Within r2SCAN+rVV10 shifted to the HSE06 gap, La3N2Br3 [Cmcm, No. 63] is found to have a theoretical absorption onset relative to the band gap of 0.46 eV, an energy at which direct absorption first reaches 10 per micrometre of 3.91 eV, a 589 nm absorption coefficient due to k-conserving transitions of 0.00 per μm and a maximum theoretical PV efficiency for a 0.5-micrometer-thick absorber (direct absorption only) of 6.6 %.
SnIn8La2 [P4/mmm, No. 123] was studied in r2SCAN, where its average Bader volume of La equals 23.9 Å³, its average Bader volume of In equals 28.6 Å³ and its average Bader volume of Sn equals 32.4 Å³.